DFT results

tetragonal MoNb7W4 in I4/mmm by r²SCAN → near-Fermi-level density of states (DOS, window half-width ≈ 0.4 eV) 0.809 states/eV per atom
triclinic Sc3In3SnGe2Al3 in P-1 by PBEsol → near-Fermi-level density of states (DOS, window half-width ≈ 0.4 eV) 0.418 states/eV per atom, Voigt–Reuss–Hill shear modulus 37.21 GPa, E_Hill 96.41 GPa, highest zone-center phonon frequency of the computed cell 263.2 cm⁻¹, mixing energy relative to ScInSnAl and ScInGeAl in the Pmmm structure 6.056 meV per atom, ν (Hill average) 0.295
Ba2Sb2O5 in P21/c by HSE06 → calculated band gap 2.83 eV
hexagonal VHfS2Te2 in P-6m2 by r2SCAN+rVV10+SOC → total magnetic moment per atom 0.17 μB/atom
rhombohedral ZnMg3Se2Te2 in R3m by TM → volume per atom 28.1 Å³/atom
tetragonal CuNi2Co in P4/mmm by PBEsol → wavenumber of the lowest-lying optical phonon at the Brillouin zone centre (negative if imaginary) 152.7 cm⁻¹
ScNi2 in Fd-3m by r²SCAN → resistivity ρ at 300 K 26.8 μΩ cm
trigonal Al3GaN2P2 in P3m1, under biaxial strain of +4.5% in the (0001) plane by r²SCAN → wavenumber of the lowest-lying optical phonon at the Brillouin zone centre (negative if imaginary) 91.00 cm⁻¹
monoclinic dimagnesium tricarbide in C2/m by WC → volume per atom 11.0 Å³/atom
tetragonal GaAlIn2S4 in I-42m by PBEsol → compression modulus 40 GPa
tetragonal PdCoY2C in P4/mmm by r²SCAN → resistivity ρ at 300 K 12.5 μΩ cm
orthorhombic Ag3Au in Pmm2 by PBEsol → resistivity ρ at 300 K 2.7 μΩ cm
monoclinic ZnLi2SiS2Te2 in C2 by B3LYP → wavenumber of the lowest-lying optical phonon at the Brillouin zone centre (negative if imaginary) 76.43 cm⁻¹
monoclinic Ca4Sr2TeSeS4 in C2 by r²SCAN → average high-frequency dielectric constant 4.806, n_∞ (orientational average) 2.192
La2Ru2Zn in Immm by PBEsol → wavenumber of the lowest-lying optical phonon at the Brillouin zone centre (negative if imaginary) 57.58 cm⁻¹
η-Hf3N2 in R-3m by HSE06 → volume per atom 13.9 Å³/atom